{"formula": "tetragonal LaPtAuSi₂", "sg": "No. 129", "case": "(100) surface plane, film 8.6 angstroms in thickness", "xc": "DFT (r2SCAN)", "density of states within about 0.2 eV of the Fermi level [states/eV per atom]": 0.539}
{"formula": "Ta10Ge7", "sg": "P-31m", "case": "(11-20) surface, 7.7 Å film", "xc": "DFT (PBEsol)", "density of states within about 0.2 eV of the Fermi level [states/eV per atom]": 0.525}